Simulation summary

Calculations on interstitial F next to interstitial F in bixbyite In2O3 in Ia-3 (charge -1, spin 1/2, about C1 symmetry, nucleus: In with 6 O at 2.11 to 2.24 Å, 4.64 Å from the atom with the most spin) with PBEsol on HSE06 geometries (remark: the sign means little, as η is near 1) yield an indium-115 quadrupole coupling constant eQV_zz/h of -97.7 MHz.